* NaAlNpO₅ in No. 15: r2SCAN+U magnetic moment 0.0 μB/atom
* CrMnRuSi in Imm2: r2SCAN electrons per atom (filled shells, Cr 3d) 5.0, band centre from the Fermi level (filled shells, Cr 3d) -2.37 eV, electrons per atom (filled shells, Mn 3d) 5.7, band centre from the Fermi level (filled shells, Mn 3d) -3.01 eV, electrons per atom (filled shells, Ru 4d) 7.5, band centre from the Fermi level (filled shells, Ru 4d) -3.07 eV